Computed values

* TiCu2Al [P63/mmc], (10-10) face, t_film = 10.6 Å: PBEsol DOS near EF (about ±0.2 eV) 0.625 states/eV per atom
* Co3CuNi4 [P2/m]: HSE06 (remark: doubtful: it includes the strain energy of another functional's geometry) energy of mixing ΔE_mix (reference states: Co3Ni5 and Co3Cu5, both in space group P2/m) 41.68 meV per atom
* MgTiAu4 [Cmmm], (0 1 0) face, t_film = 8.6 Å: r²SCAN DOS near EF (about ±0.2 eV) 0.801 states/eV per atom
* MgPt6Bi [P4/mmm], Va_Bi (q = 0), supercell size: 32 atoms, reference: pure elements: HSE06 (remark: doubtful: it includes the strain energy of another functional's geometry) ΔEf 2.36 eV
* MgTa2Se4 [Pnnm]: PBEsol hole effective mass mh* harmonically averaged over directions 0.697 m0, polycrystalline shear modulus in the Voigt-Reuss-Hill approximation 48.48 GPa, polycrystalline Young's modulus (Hill) 121.0 GPa, highest Gamma-point phonon wavenumber of the calculated cell 337.2 1/cm, Poisson's ratio (Voigt–Reuss–Hill average) 0.248, longitudinal wave speed cL in a polycrystal 4.171 km s⁻¹
* ZrTeHI [R3m]: rVV10 elastic constant C33 45.47 GPa, elastic constant C44 9.96 GPa, Poisson's ratio (Voigt–Reuss–Hill average) 0.259
* Hf2Ta3 [C2/m], (001) surface, 8.7 Å film: PET-OMat-S (machine-learned potential) surface energy σ 1.93 J/m²
* Y2IrNi [P21/m], (0 1 0) face, t_film = 8.1 Å: TM DOS near EF (about ±0.2 eV) 0.687 states/eV per atom
* CaNi2P4 [Fddd], (100) surface, 5.1 Å film: HISS E_vac − EF 4.50 eV
* Sc2In2GaN5 [R-3m], Va_N (q = 0) (next to 6 In), supercell size: 30 atoms, reference: pure elements: HSE06 (remark: doubtful: it includes the strain energy of another functional's geometry) ΔEf 2.40 eV
* Zn6SnO8 [Fm-3m]: PBEsol E_form -1.41 eV atom⁻¹
* Ti2SiAs3 [P-4m2], neutral O interstitial, 24-atom cell, from the pure elements: r²SCAN ΔEf -1.73 eV
* MgPt3 [I4/mmm], Pt_Mg (q = 0), 32-atom simulation cell: HSE06 DOS near EF (about ±0.4 eV) 0.556 states/eV per atom
* SrRh2B2N [I4/mmm]: r²SCAN a-axis length 3.852 angstrom, c-axis length 10.15 angstrom
* monoclinic indium germanate, Cr_In, 1 of 6 replaced: GW (G0W0@HSE06) calculated largest Eg near the Fermi energy 3.975 eV, calculated energy separation between the highest filled and lowest empty states 3.975 eV [lab value: undoped In2Ge2O7 (C2/m): band gap 4.43 eV]
* CdZn2O3 [I-4m2], (1 0 0) face, t_film = 9.9 Å: PET-OMat-S+D3(BJ) (machine-learned potential) surface energy σ 1.09 J/m²
* In5NAs3Sb [R3m]: r2SCAN+SOC (remark: doubtful: it includes the strain energy of another functional's geometry) E_form -0.12 eV atom⁻¹
* Pd2In3 [P-3m1]: optB86b-vdW DOS near EF (about ±0.4 eV) 0.281 states/eV per atom
* Nb3S4 [P63/m], F_S (6-fold site), 1 of 16 replaced: HSE06 ΔE_sub -0.48 eV
* TiVO4 [Pca21], Cr substituting for V, 25% Cr: r²SCAN net spin magnetic moment per cell 5 μ_B, maximum site-projected spin moment 2.466 μ_B
* Tl2SnF2Cl4 [C2/m], In_Tl, 1 of 8 replaced: r²SCAN calculated largest Eg near the Fermi energy 2.788 eV, calculated energy separation between the highest filled and lowest empty states 2.788 eV
* FeNb2S6, neutral S vacancy (site 1 of 3) in a sheet, 27-atom cell: PBEsol DOS near EF (about ±0.4 eV) 0.443 states/eV per atom, electron spin polarization in an energy window around EF -17.94 %, net spin magnetic moment per cell 5.509 μ_B, maximum site-projected spin moment 2.073 μ_B
* NiZnAs [F-43m]: PBEsol+DMFT long-time d-shell moment in the paramagnet (maximum over sites) 0.052 μ_B, largest equal-time local magnetic moment of any d shell 0.944 μ_B
* Ti2SiN [P63/mmc], Bi substituting for Si, 1 in 8: HSE06 DOS near EF (about ±0.4 eV) 0.396 states/eV per atom